LaRh/a-ZrO₂ by r²SCAN (remark: a learned potential made the glass) → work function Φ of the detached electrode 2.762 eV, work of separation with slabs frozen at the interface geometry 3.114 J/m^2
crystalline Zr₃TiN₄/a-Al₂O₃, interfacial oxygen 4.5 nm⁻² by r²SCAN (remark: a learned potential made the glass) → work function Φ of the detached electrode 5.413 eV
largely disordered Ba₃Be/a-Al₂O₃, interfacial oxygen 4.5 nm⁻² by r²SCAN (remark: a learned potential made the glass) → work function Φ of the detached electrode 2.443 eV
crystalline Nb₃MoC₄/a-Al₂O₃, interfacial oxygen 2 nm⁻² by r²SCAN (remark: a learned potential made the glass) → work function Φ of the detached electrode 5.551 eV, work of separation with slabs frozen at the interface geometry 2.071 J/m^2
crystalline TaAlN₂/a-ZrO₂, interfacial oxygen 2 nm⁻² by r²SCAN (remark: a learned potential made the glass) → work function Φ of the detached electrode 4.694 eV, work of separation with slabs frozen at the interface geometry 3.369 J/m^2
largely disordered HfIr on amorphous HfSiO4 with 7 O/nm² between them by r²SCAN (remark: a learned potential made the glass) → work function Φ of the detached electrode 4.125 eV
crystalline MoZrN2 on amorphous HfSiO4 by r²SCAN (remark: a learned potential made the glass) → work function Φ of the detached electrode 4.319 eV, work of separation with slabs frozen at the interface geometry 1.324 J/m^2
crystalline W₃VC₄/a-ZrO₂ by r²SCAN (remark: a learned potential made the glass) → work function Φ of the detached electrode 4.099 eV, work of separation with slabs frozen at the interface geometry 1.449 J/m^2
largely disordered OsPb/a-Al₂O₃ by r²SCAN (remark: a learned potential made the glass) → work function Φ of the detached electrode 3.975 eV, work of separation with slabs frozen at the interface geometry 0.470 J/m^2
Cr₃Zr/a-Al₂O₃ by r²SCAN (remark: a learned potential made the glass) → work function Φ of the detached electrode 3.446 eV, work of separation with slabs frozen at the interface geometry 3.035 J/m^2
crystalline Zr3Hf on amorphous HfO2 with 4.5 O/nm² between them by r²SCAN (remark: a learned potential made the glass) → work function Φ of the detached electrode 3.957 eV, work of separation with slabs frozen at the interface geometry 3.641 J/m^2
Ir₃Ni/a-Al₂O₃ by r²SCAN (remark: a learned potential made the glass) → work function Φ of the detached electrode 4.910 eV, work of separation with slabs frozen at the interface geometry 1.444 J/m^2
RhW/a-Al₂O₃ by r²SCAN (remark: a learned potential made the glass) → work function Φ of the detached electrode 4.409 eV, work of separation with slabs frozen at the interface geometry 2.034 J/m^2
crystalline Ti3Zn on amorphous ZrO2 by r²SCAN (remark: a learned potential made the glass) → work function Φ of the detached electrode 3.823 eV, work of separation with slabs frozen at the interface geometry 4.761 J/m^2
crystalline Al3W on amorphous HfO2 by r²SCAN (remark: a learned potential made the glass) → work function Φ of the detached electrode 4.237 eV, work of separation with slabs frozen at the interface geometry 2.066 J/m^2
NiW/a-Al₂O₃ by r²SCAN (remark: a learned potential made the glass) → work function Φ of the detached electrode 4.447 eV, work of separation with slabs frozen at the interface geometry 1.862 J/m^2